DFT results

Calculations on W2Mo3Se10 [Cm] with PET-OMAD-S+D3(BJ) (machine-learned potential) (remark: without LO-TO splitting) yield a top zone-centre optical mode of 348 cm⁻¹.

With PBEsol, we obtain for scandium palladium phosphide (ScPdP) [Pnma, No. 62] (remark: without LO-TO splitting) a top zone-centre optical mode of 361 cm⁻¹.

With MEAM (force field), we obtain for CoPt3 [I4/mmm] (remark: without LO-TO splitting) a top zone-centre optical mode of 202 cm⁻¹.

Calculations on intermetallic FePt2Ni8 [C2/m, No. 12] with MACE-MPA-0 (machine-learned potential) (remark: without LO-TO splitting) yield a top zone-centre optical mode of 246 cm⁻¹.

Calculations on zirconium titanium sulfide (Zr3Ti2S10) [C2/m, No. 12] with r2SCAN+D3(BJ) (remark: without LO-TO splitting) yield a top zone-centre optical mode of 374 cm⁻¹.

Calculations on LaNi2In [P63/mmc] with PET-OMat-S (machine-learned potential) (remark: without LO-TO splitting) yield a top zone-centre optical mode of 204 cm⁻¹.

Calculations on intermetallic HfTi3Pd2 [P4mm, No. 99] with PBEsol (remark: without LO-TO splitting) yield a top zone-centre optical mode of 303 cm⁻¹.

With PET-OMat-S (machine-learned potential), we obtain for scandium nickel boride (Sc2Ni6B) [Fm-3m, No. 225] (remark: without LO-TO splitting) a top zone-centre optical mode of 594 cm⁻¹.

With r²SCAN, we obtain for intermetallic Co4Pt3Ni [Immm, No. 71] (remark: without LO-TO splitting) a top zone-centre optical mode of 251 cm⁻¹.

With PBEsol, we obtain for intermetallic AuInSn [F-43m, No. 216] (remark: without LO-TO splitting) a top zone-centre optical mode of 115 cm⁻¹.

Calculations on cesium platinum oxide (Cs4PtO4) [I4/m, No. 87] with SevenNet-l3i5 (machine-learned potential) (remark: without LO-TO splitting) yield a top zone-centre optical mode of 576 cm⁻¹.

Calculations on intermetallic Nb3W4Mo4 [C2/m, No. 12] with PET-OMat-S (machine-learned potential) (remark: without LO-TO splitting) yield a top zone-centre optical mode of 249 cm⁻¹.

Calculations on PdNiP [P4/nmm] with PBEsol (remark: without LO-TO splitting) yield a top zone-centre optical mode of 414 cm⁻¹.

With PBEsol, we obtain for CsVSSe2 [P-1, No. 2] (remark: without LO-TO splitting) a top zone-centre optical mode of 467 cm⁻¹.

Calculations on lanthanum palladium germanide (LaPd4Ge2) [P42/mnm, No. 136] with PET-OMat-S (machine-learned potential) (remark: without LO-TO splitting) yield a top zone-centre optical mode of 213 cm⁻¹.

With MACE-MPA-0 (machine-learned potential), we obtain for NbRu3Co2Al4 [P4mm] (remark: without LO-TO splitting) a top zone-centre optical mode of 352 cm⁻¹.